Compound & Symmetry & Functional & Remark & Result \\
\hline
YBaTe2 & R-3m & r²SCAN+rVV10 & - & width of the clear window above the lowest plasmon 0.00 eV; width of the hyperbolic range of photon energy 0.00 eV; chroma C* 21; lightness L* 40; redness a* 0.00; yellowness b* -21 \\
VBiPbO5 & C2/m & DFT (r2SCAN) & without LO-TO splitting & highest zone-center phonon frequency 859 cm⁻¹ \\